Calculated properties

With harmonic transition-state theory on rev-vdW-DF2, we obtain for splitting of chemisorbed CNH into adsorbed CN and a hydrogen adatom on Al-terminated Al3Ta(110) (remark: this method missed its lab check on barriers) a log10 k_fwd (s⁻¹) at 200 °C of 3.6, a log10 k_fwd (s⁻¹) at 300 °C of 5.3, a log10 k_fwd (s⁻¹) at 400 °C of 6.5 and a log10 k_b (s⁻¹ per site, unit coverages) at 300 °C of 4.7.

Calculations on an O atom (in H2O4Ru; bonded to H and Ru, and to Si of the surface; one of 2 alike) of reacted RuO4 (split into Ru (on Si), 2 × OH (with H from the slab, on Si) and 2 × O (on Si)) on Si(111):H with a single H on every topmost Si atom (coverage 0.87 × 10¹⁴ cm⁻²) with HSE06 ΔSCF on r2SCAN+rVV10 geometries (remark: its lab check passed, but had no case like this; other products may be lower) yield an E_B(O 1s) (adsorbate-free surface E_vac = 0, calibrated to one experimental line) of 537.40 eV.

With B2GP-PLYP-D3(BJ)//ωB97X-D3(BJ), we obtain for the gas-phase dissociative ionization e⁻ + Al(NH2) → Al + NH2⁺ + 2 e⁻ (remark: not checked against measurements) a 0 K thermochemical limit for the reaction of 15.41 eV.

With PBE0-D3(BJ), we obtain for gaseous V(NtBu)Br3 an interatomic distance between the central vanadium atom and the nitrogen atom of the ligand of 1.582 Å, an interatomic distance between the central vanadium atom and the bromine atom of the ligand of 2.299 Å, an IAO atomic charge at the V centre of 1.01 e and a Bader partial charge on the V centre of 1.81 e.

With HSE, we obtain for interstitial hydrogen close to the interface between Al2O3 and Al0.25Ga0.75N(0001) (1.4 Å into the amorphous Al2O3 from interface 1, the Ga face, (0001), of Al0.25Ga0.75N against Al2O3, bonded to 1 H at charge +1, bonded to 1 Al + 1 Ga at charge -1) (remark: one site in one model; the defect moves or rebonds away from this site) a net magnetic moment (spin only) in charge state +1 of 0.00 μB, a nearest-neighbour distance of the H atom (H–H), q = +1 of 0.755 Å and a q_IAO(H), charge state +1 of 0.05 e.

With DD-RSH-CAM, we obtain for the point defect P(i) in ordered In0.125Al0.875N (Cm, no. 8) (alloy with ordered site occupancies) (remark: the guest may have taken a host atom's site) a d_min(P–N), q = +5 of 1.65 Å.

Calculations on wurtzite GaN co-doped with Sr (16.7% of cation sites) and Ge (16.7% of cation sites) (zero pressure, one Ga32Sr8Ge8N48 SQS) with r2SCAN+rVV10 yield an average effective coordination number of Ga of 3.8, an average bond length of Ga of 1.955 Å, an average effective coordination number of Sr of 4.2, an average bond length of Sr of 2.410 Å, an average effective coordination number of Ge of 3.8 and an average bond length of Ge of 1.884 Å.

Calculations on the point defect Ni(Zr) in monoclinic zirconia with DD-RSH-CAM (remark: this method missed its lab check) yield a highest thermodynamically stable charge state of 2 e and a lower end of the stable charge-state range of -2 e.

With ωB97M-V//ωB97X-D3(BJ), we obtain for the gas-phase dissociation ZrCl(OH)3⁺ → Zr(OH)3⁺ + Cl (remark: not checked against measurements; a structure keeps a stray imaginary mode) a ΔE_diss(0 K) of 1.02 eV.

With r²SCAN, we obtain for an O atom (bonded to 3 In; to 4 In without the defect; 3.22 Å from the defect) at an O vacancy (charge 0; the missing O was bonded to 3 In and 1 Ga; nearest metals Ga at 1.6 Å, In at 1.8 Å, In at 2.4 Å, In at 2.7 Å and In at 3.4 Å) in amorphous phase of In-Ga-Zn-O with 3:1:1 cation stoichiometry (remark: not checked against measurements; a learned potential made the glass; with the core hole its sign may differ) an initial-state O 1s core-level binding energy shift relative to the O average in the defect-free film of -0.17 eV and an initial-state contribution to the O 1s binding energy shift, referenced to the same atom with no defect present of -0.14 eV.

Calculations on amorphous TiSi2 (melt-quenched) with GGA-PBEsol (remark: a learned potential made the glass) yield a typical spacing between each titanium atom and the closest other titanium atom of 2.95 Å, a typical distance from Ti to its nearest Si neighbor of 2.52 Å and a typical spacing between each silicon atom and the closest other silicon atom of 2.41 Å.

With HSE06-D3(BJ)//r2SCAN+rVV10, we obtain for the reaction O-H* + HfCp2Me2 → O-Hf(C5H5)Me2* + CpH (HfCp2Me2 = bis(cyclopentadienyl)dimethylhafnium) at a full inhibitor layer of trimethoxy(propyl)silane (bound by Si(nPr)(OMe)3 + H* → SiC5H13O2* + CH4O; 2.5 per nm²), less one molecule per cell, on amorphous HfO2 with 6.7 OH per nm² (1.19 nm² cell) (remark: not checked against measurements; from a constrained structure, not a true saddle; one patch of a glass that a learned potential made) an apparent barrier (transition state vs. separated reactants) of 1.87 eV, a reaction barrier from the adsorbed state of 3.02 eV and a shift of the transition-state energy by the inhibitor, inhibited less uninhibited surface, each at its best site of 2.01 eV.

Calculations on a V(Ge)-H(i) pair in hexagonal germanium dioxide (charge -1, atom: O with 1 H at 1.02 Å and 1 Ge at 1.72 Å, 1.0 Å from the defect) with r²SCAN yield a ground-state Bader charge of O of -1.26 e and an O Bader charge variation ΔQ with respect to the perfect lattice of 0.00 e.

With r²SCAN, we obtain for the Σ19 (532)[-111] STGB in fcc Ag (remark: not checked against measurements) a work of decohesion to relaxed, pristine free surfaces of 1.61 J m-2 and a Griffith work of fracture of the perfect crystal on the boundary planes of 2.15 J m-2.

Calculations on the reaction MoBr4(g) + N2H4(g) → Mo(s) + N2(g) + 4 HBr(g) with ωB97M-V with measured sublimation enthalpies (remark: this method missed its lab check) yield a Δ_rH(298 K) of -1.09 eV.

Calculations on the gas-phase reaction InMe2F → InMe2 + F with r2SCAN-D4//PBE0-D3(BJ) (remark: not checked against measurements) yield a bond dissociation energy at 298 K (as an enthalpy) of 503.5 kJ/mol.

With PBEsol + Boltzmann transport with a constant relaxation time, we obtain for beta-Pd3Mg (r²SCAN geometry) (remark: the same calculation in r2SCAN missed its lab check on Hall coefficients for a constant mean free path) a low-field Hall coefficient R_0 at T = 295 K of -1.48 ×10⁻¹⁰ m³/C.

With optB88-vdW//rev-vdW-DF2, we obtain for scission of surface-bound CCHCHCO into surface-bound CHCHC and CO on Rh(211) (remark: not checked against measurements) an energy of reaction with all species adsorbed separately of -1.05 eV.

Calculations on solid Ti(C5H5)2(OMe)Cl (molecular crystal, orthorhombic, Pbca, Z = 8) with r2SCAN+rVV10//rev-vdW-DF2 (remark: the same calculation in rev-vdW-DF2 missed its lab check on differences between like compounds) yield an E_sub (no ZPE or thermal corrections) of 120.2 kJ/mol and a sublimation enthalpy at 298 K from the static energy with a −2RT correction of 115.2 kJ/mol.

Calculations on one He atom in a-GeS2 (at the migration bottleneck of one glass model, inside a ring with 9 Ge and 9 S members, centred 2.38 Å from the nearest atom before gas insertion, tightest contact 2.76 Å from guest He to host S) with r2SCAN on r2SCAN+rVV10 geometries (remark: not checked against measurements; a learned potential made the glass) yield a permeation barrier (highest point on the lowest-barrier path through the glass, relative to the free gas) of 0.29 eV and an E_a for diffusion (highest transition state on the easiest route through the glass vs. the most stable site) of 0.28 eV.

Calculations on the reaction Ni(PF3)4* → Ni(PF3)3* + PF3* on Al/Ni-terminated NiAl(110) precovered with 4.9 Al(CH3) per nm² (cell cross-section 1.64 nm^2) with optB88-vdW//rev-vdW-DF2 (remark: the same calculation in rev-vdW-DF2 missed its lab check on clean surfaces' barriers; only an estimate, as no saddle converged) yield an intrinsic activation energy of the surface step, from the adsorbed reactant of 0.76 eV and an E_a,rev (from separately adsorbed products) of 1.72 eV.

With rev-vdW-DF2, we obtain for SiBr2I adsorbed on Si-terminated ZrSi2(021) (axes c < a < b) a nearest-neighbour distance from adsorbate Si to surface Si of 2.30 Å, a shortest adsorbate-to-substrate Br–Zr bond distance of 3.13 Å, a shortest adsorbate-to-substrate I–Si bond distance of 2.74 Å, a shortest adsorbate-to-substrate I–Zr bond distance of 3.08 Å, a maximum Br–Si bond distance in the adsorbate of 2.31 Å and a d(Si–I) in the adsorbate of 2.84 Å.

With harmonic transition-state theory on rev-vdW-DF2, we obtain for *CH3NHC → *CH3NC + *H over W(110) (remark: this method missed its lab check on barriers) a log10 k_fwd (s⁻¹) at 200 °C of 3.9, a log10 k_fwd (s⁻¹) at 300 °C of 5.7, a log10 k_fwd (s⁻¹) at 400 °C of 6.9 and a log10 k_b (s⁻¹ per site, unit coverages) at 300 °C of -1.4.

With CCSD(T)//ωB97X-D3(BJ), we obtain for the formation of Al(N(CH3)2)(CH3)Cl and SiH3CH3 from Al(CH3)2Cl and SiH3N(CH3)2 by gas-phase ligand exchange (remark: not checked against measurements) a molar reaction enthalpy Δ_rH at T = 298 K of -45.5 kJ/mol.

With transition-state theory on rev-vdW-DF2//r2SCAN+rVV10, we obtain for the reaction [C2H6N]* + Ru(EtCp)2 → EtCp* + [C2H6N]Ru(EtCp) (Ru(EtCp)2 = bis(ethylcyclopentadienyl)ruthenium) at a full inhibitor layer of bis(dimethylamino)dimethylsilane (bound by SiMe2(NMe2)2 → SiC4H12N* + C2H6N*; 1.1 per nm²) on bare TiN(100) (1.78 nm² cell, gas at 10 Pa) (remark: not checked against measurements; from a constrained structure, not a true saddle; the final products' energy is unknown; with estimated vibrations) a log10 of the net rate per site in s⁻¹ at 150 °C, ignoring competing reactions of -42.7, a log10 of the net rate per site in s⁻¹ at 250 °C, ignoring competing reactions of -34.7 and a log10 of the net rate per site in s⁻¹ at 350 °C, ignoring competing reactions of -29.2.

With HISS, we obtain for an O vacancy near the interface of m-HfO2(001) on a-SiO2 (4.6 Å deep in the a-SiO2 layer measured from interface 2, bonded to 2 Si) (remark: one site in one model; not converged with the cell's size; the same calculation in HSE06 missed its lab check) an effective U for charge state +1 of -1.00 eV.

Calculations on SiH2Cl2 on MnP-type RhSi(011), Si-terminated, in the b < a < c axis setting with rev-vdW-DF2 (remark: some starts fell apart, so it may be short-lived) yield a maximum Cl–Si bond distance in the adsorbate of 2.06 Å and a maximum Si–H bond distance in the adsorbate of 1.51 Å.

With r2SCAN+rVV10, we obtain for the reaction Ru(dmbd)(CO)3 → Ru(dmbd)(CO)2* + CO* (Ru(dmbd)(CO)3 = tricarbonyl(2,3-dimethylbutadiene)ruthenium) at a full inhibitor layer of pyridine (bound by pyridine → pyridine*; 2.5 per nm²) on Ru(0001) (clean surface) (simulation cell cross-section 1.57 nm²) (remark: other bonds change too; the inhibitors move aside, over an unknown barrier) a q_B(reacting C, TS) from Bader charge analysis of 0.41 e.

With r2SCAN+rVV10, we obtain for the etch step (*N)2(*NH)SiCl + HF(g) + HF(g) → (*N)2(*NH)SiF + HCl(g) + HF(g) (HF replacing Cl, with a second HF as the proton's relay) on Cl/NH-terminated β-Si3N4(0001) (6.0 Cl/nm², 6.0 NH/nm²) (supercell cross-section 1.50 nm²) a newly formed Si–F bond distance in the product state of 1.60 Å.

With rev-vdW-DF2, we obtain for an ordered monolayer of the silanetriol C11H24O3Si (O-H* + R-Si(OH)3 → O-Si(OH)2R* + H2O, R = undec-10-enyl) on (101) face of α-cristobalite (SiO2) bearing 4.9 single silanol groups per square nanometre (remark: not checked against measurements; the silanes aren't cross-linked; a small difference, which magnifies errors) a differential reaction energy per molecule from 2.45 to 4.90 molecules/nm² (negative = favorable) of -1.4 eV.

Calculations on Sb single atom on defective free-standing 1H-MoS2 monolayer with a seven-atom vacancy (1 Mo + its 6 S neighbours) with r2SCAN+rVV10 (remark: this method missed its lab check; the empty opening is metastable) yield an E_b at the lowest-energy site, relative to the free atom (positive = bound) of 6.92 eV, an energy relative to bulk Sb at its deepest site of -4.13 eV and a most favorable site energy, adatom on the perfect sheet as reference of -6.64 eV.

Calculations on the gas-phase dissociative ionization e⁻ + WF5(NHtBu) → WF4(NHtBu)⁺ + F + 2 e⁻ with B2GP-PLYP-D3(BJ)//ωB97X-D3(BJ) (remark: not checked against measurements) yield a 0 K thermochemical limit for the reaction of 12.16 eV.